Q: What does r2SCAN meta-GGA give for the (110) surface of AgCd [Pm-3m] (4.7 Å film)?
A: The vacuum work function is 4.09 eV.

Q: What does DFT (PBE) give for the (110) surface of beta-SrSi2 [I41/amd] (6.3 Å film)?
A: The vacuum work function is 3.34 eV.

Task: estimate the DFT (PBE) result for a Cl dopant on a S site in a sheet of TiSTe (under +3% of biaxial strain in its plane, 1 in 12) (remark: doubtful).
Answer: vacuum work function 4.86 eV

Task: estimate the HSE06 hybrid DFT result for Sr (001) [Fm-3m, #225] (9.0 Å film).
Answer: vacuum work function 2.65 eV
In experiments on Sr (fcc, Fm-3m), the work function is 2.59 eV.